Computed values

## MoAu5 (Amm2)
WC results
magnetic moment: 0.15 μB per atom

## LiAg3Cd2Ge2Se6Te2 (P1)
r2SCAN meta-GGA results
hole effective mass mh* harmonically averaged over directions: 0.244 m₀
mixing enthalpy with respect to Cm Li2CdGeSe3Te and Cm Ag2CdGeSe3Te: -0.498 meV atom⁻¹

## ZrTi2TaGe2 (P4mm), neutral point defect V(Ta), 24-atom host supercell
r²SCAN+SOC results
electronic density of states near the Fermi level (within about 0.4 eV): 0.749 states/eV per atom

## tin monocarbide (R-3m)
TPSS results
electronic density of states near the Fermi level (within about 0.4 eV): 0.141 states/eV per atom

## Sr4Ni4SbAs3N2 (P1)
DFT (PBEsol) results
ΔHf: -0.68 eV/atom

## InTeS (110) surface (P2_1/c), film thickness 8.4 Å
DFT (PBEsol) results
surface energy per unit area: 0.28 J/m²

## FeCoAl2 (P4/mmm)
DFT (PBEsol) results
unit-cell parameter a: 2.831 Å
unit cell dimension c: 5.672 Å

## MnFe2Ni (100) surface (I4/mmm), film thickness 6.9 Å
HISS results
remark: doubtful
electron work function: 3.91 eV

## perovskite calcium iridate (001) surface, film thickness 10.5 Å
DFT-LDA results
electronic density of states near the Fermi level (within about 0.2 eV): 0.737 states/eV per atom

## La2MoO6 (I41/acd), Na substituting for Mo, 1 in 4
r2SCAN meta-GGA results
avg. dopant–NN distance (4 neighbors): 2.295 Å
relative change in volume per atom: 0.130 %

## Sn2Si5 (C2/m)
r²SCAN-L results
calculated bandgap energy: 0.33 eV

## Ca2Pt4AgGa3 (P-4m2), neutral point defect V(Pt) (site 1 of 3), 30-atom host supercell
DFT (PBEsol) results
electronic density of states near the Fermi level (within about 0.4 eV): 0.390 states/eV per atom

## Zr3PtCu2Al3 (P-62m)
EAM (force field) results
remark: doubtful: it relaxed to a cell whose proportions differ from the given one's by over 8%
shear modulus (VRH average): 20.88 GPa
modulus of elasticity (Hill average): 58.98 GPa
C11: 142.6 GPa
C12: 108.9 GPa
C13: 100.4 GPa
C33: 117.1 GPa

## Ta2NbAsP2 (010) surface (Amm2), film thickness 19.9 Å
r2SCAN meta-GGA results
mean nearest-neighbor separation: 2.528 Å
height difference between the highest and lowest nuclei in the film: 18.93 Å
shortest interatomic contact: 2.435 Å

## BaMg2Ag4 (I4/mmm)
SG4 results
electronic density of states near the Fermi level (within about 0.4 eV): 0.393 states/eV per atom

## InGaAl4As6 (P3m1), point defect Se(As) (site 1 of 6), 1/24 substitution
r2SCAN meta-GGA results
calculated largest gap near EF: 0.781 eV
calculated energy separation between the highest filled and lowest empty states: 0.000 eV

## Cs2RbScF6 (110) surface (Fm-3m), film thickness 13.2 Å
HISS+SOC results
calculated bandgap energy: 8.15 eV

## Zr3SiO8 (I-42m), point defect N(O) (4-fold site), 1/32 substitution
r2SCAN meta-GGA results
total magnetic moment per cell: 1 μB
maximum local spin moment: 0.564 μB

## Ba2Y2O5 (C2/m)
r²SCAN+SOC results
atomic volume: 17.4 Å^3/atom

## Ti3In2 (10-11) surface (R-3m), film thickness 11.7 Å
PBEsol+DMFT results
calculated bandgap energy: 0.00 eV

## D019 Fe3Sn, point defect Cd(Fe), 1/18 substitution
MACE-MPA-0 (machine-learned potential) results
substitution energy: 0.94 eV

## Tl2Se5 (C2/m), (110) surface, 12.3 Å film
PET-OMat-S (machine-learned potential) results
surface energy per unit area: 0.07 J/m²

## Sn5Ge3Te4 (Cm)
rVV10 results
atomic volume: 34.4 Å^3/atom

## TiTaSn (I4/mmm), (001) surface, 21.9 Å film
r2SCAN meta-GGA results
electronic density of states near the Fermi level (within about 0.2 eV): 0.528 states/eV per atom